RPBE predicts that RuCuAl [F-43m] ((111) plane strained biaxially by -1.5%) has an energy relative to the unstrained cell of 2.214 meV/atom.

GFN1-xTB (tight binding) predicts that an ultrathin sheet of carbon (in-plane strain: +0.8%, biaxial) has an energy relative to the unstrained cell of 4.916 meV/atom and a mean in-plane stress, positive in tension of 3.693 N/m.

Stillinger-Weber (force field) gives Cd4Hg2SeTe5 [P3m1] ((0001) plane strained biaxially by -1.2%) an energy relative to the unstrained cell of 2.430 meV/atom and a mean in-plane stress, positive in tension of -0.962 GPa.

SevenNet-l3i5 (machine-learned potential) predicts that perovskite-type YRh3B ((110) plane strained biaxially by +3%) has an energy relative to the unstrained cell of 17.90 meV/atom and a mean in-plane stress, positive in tension of 6.439 GPa.

GGA-PBE gives Zr2Nb3CN4 [Immm] (ε_biax = -3% in the (001) plane, all other strains zero) an energy relative to the unstrained cell of 46.53 meV/atom and a mean in-plane stress, positive in tension of -22.95 GPa.

r²SCAN predicts that ordered MgS0.5Se0.5 [P-4m2] ((001) plane strained biaxially by +1.2%) has an energy relative to the unstrained cell of 1.044 meV/atom and a mean in-plane stress, positive in tension of 0.576 GPa.

EAM (force field) gives Ta4Co7Cu [C2/m] ((100) plane strained biaxially by -1%) an energy relative to the unstrained cell of 2.541 meV/atom and a mean in-plane stress, positive in tension of -3.207 GPa.

PET-OMat-S (machine-learned potential) predicts that zinc pyroarsenate [C2/m] ((010) plane strained biaxially by -2%) has an energy relative to the unstrained cell of 4.400 meV/atom and a mean in-plane stress, positive in tension of -2.821 GPa.

GGA-PBE predicts that TiWO5 [Amm2] ((001) plane strained biaxially by +1.2%) has an energy relative to the unstrained cell of 5.525 meV/atom and a mean in-plane stress, positive in tension of 5.729 GPa.

PET-MAD-S 1.6 (machine-learned potential) gives Ga2NP [P3m1] (under uniaxial strain of -1.2% in the [0001] direction) an energy relative to the unstrained cell of 1.478 meV/atom and a uniaxial stress, positive in tension of -2.650 GPa.

CHGNet 0.3.0 (machine-learned potential) gives GeHf2O6 [C222] (ε_biax = +2% in the (100) plane, all other strains zero) an energy relative to the unstrained cell of 8.268 meV/atom and a mean in-plane stress, positive in tension of 2.929 GPa.

PET-OMat-S (machine-learned potential) predicts that anatase titania (ε_biax = -3% in the (110) plane, all other strains zero) has an energy relative to the unstrained cell of 26.44 meV/atom and a mean in-plane stress, positive in tension of -12.79 GPa.

r²SCAN gives Au3Ag4In5 [Cm] ((010) plane strained biaxially by -0.75%) (remark: doubtful) an energy relative to the unstrained cell of 0.929 meV/atom.

PET-MAD-S 1.6 (machine-learned potential) gives Cs2SnICl5 [I4mm] (+3% biaxial strain in the (100) plane) an energy relative to the unstrained cell of 3.916 meV/atom and a mean in-plane stress, positive in tension of 0.584 GPa.

MACE-MPA-0 (machine-learned potential) gives a sheet of VZrSe4 (+2.4% biaxial strain in its plane) an energy relative to the unstrained cell of 8.139 meV/atom and a mean in-plane stress, positive in tension of 1.347 N/m.

GGA-PBE predicts that BaSb2 [P2_1/m] (under uniaxial strain of -3% in the [010] direction) has an energy relative to the unstrained cell of 4.866 meV/atom and a uniaxial stress, positive in tension of -1.363 GPa.

PET-OMat-S (machine-learned potential) gives CuPt-ordered Ga0.5Al0.5As (under uniaxial strain of -1.5% in the [1-100] direction) an energy relative to the unstrained cell of 1.683 meV/atom and a uniaxial stress, positive in tension of -1.530 GPa.

PET-MAD-S 1.6 (machine-learned potential) predicts that ordered CdSe0.5Te0.5 [R-3m] ((0001) plane strained biaxially by +1.2%) has an energy relative to the unstrained cell of 2.094 meV/atom and a mean in-plane stress, positive in tension of 1.090 GPa.

SevenNet-l3i5 (machine-learned potential) gives Ga2LuAlO6 [R3] (under uniaxial strain of +1% in the [0001] direction) an energy relative to the unstrained cell of 0.719 meV/atom and a uniaxial stress, positive in tension of 2.208 GPa.

PET-OMat-S (machine-learned potential) predicts that Sr2ZrVO6 [P4/mmm] (ε_biax = +4.5% in the (001) plane, all other strains zero) has an energy relative to the unstrained cell of 55.84 meV/atom and a mean in-plane stress, positive in tension of 13.19 GPa.

LDA (VWN) gives boron nitride [Fmm2] (under uniaxial strain of -1.2% in the [100] direction) (remark: doubtful: it includes the strain energy of another functional's geometry) an energy relative to the unstrained cell of -1.610 meV/atom.

PET-MAD-S 1.6 (machine-learned potential) gives Ta2O5 [Cmmm] (+2.4% biaxial strain in the (010) plane) an energy relative to the unstrained cell of 23.68 meV/atom and a mean in-plane stress, positive in tension of 10.90 GPa.

GGA-PBE predicts that ordered Sc0.5Al0.5N [P3m1] ((0001) plane strained biaxially by +1.5%) has an energy relative to the unstrained cell of 3.562 meV/atom and a mean in-plane stress, positive in tension of 2.953 GPa.

rigid-ion Morse (force field) gives anatase-type stannic oxide ((100) plane strained biaxially by -1.5%) an energy relative to the unstrained cell of 6.852 meV/atom and a mean in-plane stress, positive in tension of -5.724 GPa.

GFN1-xTB (tight binding) predicts that WMo3S4Se4 [P3m1] ((0001) plane strained biaxially by -2.4%) (remark: doubtful: it relaxed to a cell whose proportions differ from the given one's by over 8%) has an energy relative to the unstrained cell of 12.74 meV/atom and a mean in-plane stress, positive in tension of -4.753 GPa.

DFT-LDA gives Cd2Sb2Te5 [P-3m1] (uniaxial strain ∥ [11-20]: +2.25%, transverse dimensions constant) an energy relative to the unstrained cell of 3.681 meV/atom and a uniaxial stress, positive in tension of 1.835 GPa.

MACE-MPA-0 (machine-learned potential) gives 10H-zinc sulphide (ε_biax = +1.6% in the (0001) plane, all other strains zero) an energy relative to the unstrained cell of 5.344 meV/atom and a mean in-plane stress, positive in tension of 2.536 GPa.

GGA-PBE gives Al2NP [P3m1] ((0001) plane strained biaxially by +0.75%) an energy relative to the unstrained cell of 1.091 meV/atom and a mean in-plane stress, positive in tension of 1.665 GPa.

PET-OMAD-S (machine-learned potential) predicts that ordered Ge0.875Sn0.125 [P3m1] ((0001) plane strained biaxially by +1%) has an energy relative to the unstrained cell of 1.941 meV/atom and a mean in-plane stress, positive in tension of 1.252 GPa.

PET-OMAD-S (machine-learned potential) gives Sc6AlInN8 [P2/m] (under uniaxial strain of -1% in the [010] direction) an energy relative to the unstrained cell of 1.238 meV/atom and a uniaxial stress, positive in tension of -3.650 GPa.

GGA-PBEsol predicts that indium(III) oxide [R-3] (+1.8% shear deformation between [0001] and [11-20]) has an energy relative to the unstrained cell of 0.634 meV/atom and a shear stress of 0.858 GPa.

PET-OMat-S (machine-learned potential) gives GeSi3C3Sn [Pm] (uniaxial strain ∥ [001]: +1.5%, transverse dimensions constant) an energy relative to the unstrained cell of 2.906 meV/atom and a uniaxial stress, positive in tension of 4.277 GPa.